First-principles data

tetragonal Mg5InSn4 (P4/mmm)
functional: DFT-r2SCAN
remark: elastically unstable
C11: 33.1 GPa
C12: 64.5 GPa
C13: 48.5 GPa
C33: 51.7 GPa
C44: 9.2 GPa
C66: 13.4 GPa